compound & symmetry & method & result \\
\hline
NiPtCl6 & P-31c & r²SCAN+U+rVV10 & volume 22 Å³/atom \\
SrCdAs2O7 & P-1 & r²SCAN & single-crystal elastic constant C11 148 GPa; single-crystal elastic constant C12 44.9 GPa; single-crystal elastic constant C13 55.0 GPa; single-crystal elastic constant C22 133 GPa; single-crystal elastic constant C23 40.8 GPa; single-crystal elastic constant C33 122 GPa \\